DFT results

transition-state theory on HSE06-D3(BJ)//r2SCAN+rVV10 predicts that (cyclopentadienyl)tris(dimethylamido)hafnium adsorbed on a full inhibitor layer of hexafluoroacetylacetone (enol) (bound by Hhfac + NH2* → C5HO2F6* + NH3; 1.7 per nm²), less one molecule per cell, on amorphous Si3N4 with 4.3 NH2 and 4.3 NH per nm² (1.16 nm² cell) (remark: not checked against measurements; one patch of a glass that a learned potential made; the slab has a lower form; with estimated vibrations) has an Arrhenius parameter E_a of molecular desorption at 250 °C of 1.03 eV, a log10 of the first-order rate constant for molecular desorption in s⁻¹ at 150 °C of 6.8, a log10 of the first-order rate constant for molecular desorption in s⁻¹ at 250 °C of 9.2 and a log10 of the first-order rate constant for molecular desorption in s⁻¹ at 350 °C of 10.8. PBEsol ΔSCF on r2SCAN+rVV10 geometries predicts that a surface O atom (bonded to Si, and to Si of the adsorbate; 0.1 Å above the adsorbate-free surface's top heavy atom) beside the adsorbed product of the step O-H* + SiHCl3 → O-SiHCl2* + HCl on (101) face of alpha-cristobalite SiO₂ carrying 4.9 hydroxyls per square nanometre as single silanols (0.61 nm⁻² coverage) (remark: its lab check passed, but had no case like this; the product may have lower forms) has an O 1s core-level binding energy (CLBE, from the surface's pre-adsorption vacuum level, aligned to one measured peak) of 538.62 eV and a ΔBE(O 1s) vs. the substrate peak of 0.67 eV. GGA-PBEsol predicts that the 180° DW on (31-40) in wurtzite-type MgTe (IDB* inversion domain boundary, kinks every 3½ unit cells, wall step by motion of these kinks, biaxial strain of -3% normal to the c axis) (remark: not checked against measurements) has a domain wall energy of 92.3 mJ/m², a domain-wall migration barrier per unit area of 48.2 mJ/m² and a ΔP between the adjacent domains of 95.7 μC/cm². r2SCAN+rVV10 gives an isolated slab with 8 metal-atom layers built from bulk P21/c HfO₂ in the (-101) orientation (NH₃ coverage of 1 per 35 Å² on each side) (remark: not checked against measurements; sensitive to the arrangement of H) an effective coordination number (ECN) in cation layer 1, counting from the face with higher E_vac of 5.8, an effective coordination number (ECN) in cation layer 2, counting from the face with higher E_vac of 6.7, an effective coordination number (ECN) in cation layer 3, counting from the face with higher E_vac of 6.7, an effective coordination number (ECN) in cation layer 4, counting from the face with higher E_vac of 6.8, an effective coordination number (ECN) in cation layer 5, counting from the face with higher E_vac of 6.8 and an effective coordination number (ECN) in cation layer 6, counting from the face with higher E_vac of 6.7. transition-state theory on HSE06-D3(BJ)//r2SCAN+rVV10 gives tetrakis(dimethylamido)hafnium adsorbed on amorphous Ta₂O₅ with 4.7 OH per 100 Å² of surface (1.27 nm² supercell, gas pressure 10 Pa) (remark: not checked against measurements; one patch of a glass that a learned potential made; the slab has a lower form) a log10 θ_mol,eq (fractional, non-reactive) at 250 °C of -0.1. r2SCAN+rVV10//rev-vdW-DF2 gives the reaction CCHCHO* + O* → CCHCO* + OH* on the Co(0001) surface (remark: not checked against measurements) a reaction energy with each species adsorbed separately of 0.21 eV. HSE predicts that the N_O–V_Al pair in α-alumina (No. 167) (charge -1, spin 1/2, about C1 symmetry, nucleus: O with 3 Al at 1.76 to 1.83 Å, 2.76 Å from the atom with the most spin) has a ¹⁷O HFC principal value A_ii (lowest in magnitude) of -0.61 MHz, a ¹⁷O A-tensor eigenvalue of intermediate magnitude of -0.94 MHz, a ¹⁷O principal hyperfine coupling constant (largest in magnitude) of -6.95 MHz and a core-polarisation term of the isotropic ¹⁷O HFCC of 1.43 MHz. GGA-PBEsol predicts that layered hexagonal phase of AlN containing magnesium at 25% and tantalum at 12.5% of the cation sites, constrained to stay flat (in-plane lattice fixed to that of wurtzite (0001) at -2% biaxial strain, one Al₃₀Mg₁₂Ta₆N₄₈ special quasirandom structure) (remark: not checked against measurements) has an energy above the wurtzite film of 339.5 meV per formula unit. optB88-vdW//r2SCAN+rVV10 predicts that the reaction MoO2Cl2 → MoO2Cl2* (between the inhibitors) at a full inhibitor layer of butanal (bound by butanal → C4H7O* + ½ H2; 5.9 per nm²) on bare Mo(110) (1.54 nm² cell) (remark: not checked against measurements; other bonds change too) has a reaction energy from the separated reactants to the adsorbed products of -1.24 eV. transition-state theory on HSE06-D3(BJ) on r2SCAN+rVV10 geometries gives atomic neon (one atom) on free-standing pristine ML 1H-WS₂ (remark: not checked against measurements; rough, by a factor of ten or more; no tunnelling) a log10 of the through-sheet barrier-crossing rate (s⁻¹ per pore, from the gas phase at 1 bar, 25 °C) of -152.6 and a log10 of the through-sheet barrier-crossing rate (s⁻¹ per pore, from the gas phase at 1 bar, 400 °C) of -64.3. r²SCAN predicts that the bcc Ta/fcc Cu heterointerface with Ta(110) ∥ Cu(111) as the contact planes (lowest-energy of 3 small configurations, bottom to top, 10:14 surface-cell matching, strain up to 1.6%, close-packed rows rotated 9° between crystals, ~25% of atoms randomly swapped between the two interface planes) (remark: the mixing is imposed, and needn't be stable) has an areal Bader charge density of the bottom Ta of 7.5 e/nm² and a top Cu net Bader charge per unit interface area of -7.5 e/nm². LC-ωPBE-D3(BJ)/SMD//B3LYP-D4 predicts that Si–O bond cleavage in Si(OSiH₃)₂F-OSiH₃ (a cluster model of SiO₂) by HF together with H₃O⁺ in aqueous solution (1 M pre-complexed etchant, +3 explicit H2O, associative route) (remark: this method missed its lab check) has a free energy of the pre-reaction complex with respect to the isolated reactants at 25 °C of 34.2 kJ/mol, a relative Gibbs energy of TS1 (Si-F bond forming and H transfer, 25 °C, separated reactants taken as zero) of 68.9 kJ/mol, a ΔG of the first intermediate (adduct) vs. separated reactants at 25 °C of 61.9 kJ/mol, a Gibbs free energy change from the isolated reactants to the second transition state (hydrogen transfer) at 25 °C of 58.7 kJ/mol, a relative Gibbs energy of the adduct INT2 (25 °C, separated reactants as zero) of 54.8 kJ/mol and a Gibbs energy ΔG of the post-reactive complex relative to the reactants at infinite separation (25 °C) of 31.8 kJ/mol.